Computed values

Formula & Space group & System & Functional & Remark & Result \\
\hline
ScInN2 & C2/c & C substituting for N (next to 3 In and 3 Sc), 1 in 16 & MACE-MPA-0 (machine-learned potential) & - & substitution energy 2.57 eV \\
SrRu2SiP & I4mm, tetragonal & - & DFT-PBEsol & - & lattice constant a 4.120 Å; lattice constant c 10.18 Å \\
Ba4GeP & Fddd, orthorhombic & neutral Ge vacancy defect, 24-atom cell, chemical potentials of the pure elements & DFT-PBEsol & - & formation energy 2.11 eV \\
BaWO4 & C2/c & Sb substituting for W, 1 in 4 & MVS & - & calculated widest gap near the Fermi level 4.710 eV; calculated gap between filled and empty levels 0.000 eV \\
Pb6SeS5 & P-62m, hexagonal & - & DFT-r2SCAN & doubtful: the gap is so narrow that the bands may be inverted & electron effective mass 0.08 m_e \\
spinel cadmium aluminate & - & - & DD-r2SCANH & - & calculated band gap 5.75 eV \\
Cd5HgSeTe5 & P3m1, trigonal & neutral Cd vacancy defect (site 4 of 5), 36-atom cell, chemical potentials of the pure elements & DFT-r2SCAN & - & formation energy 2.72 eV \\
BeCd3Se4 & P-43m, cubic & - & r2SCANh & - & calculated widest gap near the Fermi level 2.183 eV; calculated gap between filled and empty levels 2.183 eV \\
SrLaCuSe3(0 1 0) & P21/m, monoclinic & 8.2 Å thick & DFT-r2SCAN & - & electron affinity 2.80 eV \\
ScAs3S6 & P21/m, monoclinic & - & HSE06+D3(BJ) & - & calculated widest gap near the Fermi level 1.268 eV; calculated gap between filled and empty levels 1.268 eV \\
Mg2Pb2SnS5 & R3m, rhombohedral & - & DFT-HSE06 & - & formation energy -0.87 eV/atom \\
K2SrCd2O4 & C2/m & Rb substituting for K, 1 in 6 & r2SCAN+SOC & - & calculated widest gap near the Fermi level 1.776 eV; calculated gap between filled and empty levels 1.776 eV \\
Co4Ag5Cu3 & P3m1 & Au substituting for Ag (site 5 of 5), 20% Au & HSEsol & - & density of states within about 0.4 eV of the Fermi level 0.303 states/eV per atom; spin polarisation near the Fermi level -26.48 %; net spin moment of the cell 8.417 μB; largest spin moment on one atom 2.269 μB \\
VSb3Se8 & R-3m, rhombohedral & nanosheet, 1L & rVV10 & - & cleavage energy 0.38 J/m2 \\
Rb2TeBr2Cl2I2 & C2/m, monoclinic & - & DFT-PBEsol & doubtful & electron effective mass 0.48 m_e \\
RhPt2Al3(1 1 0) & P4/mmm, tetragonal & 8.2 Å thick & DFT-HSE06 & - & calculated band gap 0.00 eV \\
Ca2In2S5 & P-3m1 & sheet, 2 layers & rSCAN & - & hole mass (harmonic mean over directions) 0.536 m_e \\
HfZrZn4 & Immm & (100) surface, 4.3 Å film & OFR2 & - & work function 4.18 eV \\
pseudo-hollandite TlCr5S8 & - & neutral Cr vacancy defect (site 3 of 3), 28-atom cell, chemical potentials of the pure elements & r2SCAN+rVV10 & not the ground state; doubtful: it includes the strain energy of another functional's geometry & formation energy 4.31 eV \\
ZrTaW4 & P63mc & - & r2SCAN+SOC & - & volume 17.9 Å³/atom \\
Pd7Au6Sn3 & P4/mmm, tetragonal & - & r2SCAN+SOC & - & density of states within about 0.4 eV of the Fermi level 0.352 states/eV per atom \\
IrCo7Si8 & R3 & Mn substituting for Co (site 3 of 3), 1 in 14 & DFT-r2SCAN & - & substitution energy 0.75 eV \\
sodium permanganate & P21/c, monoclinic & Fe-for-Mn substitution, substitution level 1/4 & DFT-PBEsol & - & substitution energy 2.79 eV \\
Sr3Hg2Ge2 & Immm & - & DFT-PBEsol & - & calculated band gap 0.00 eV \\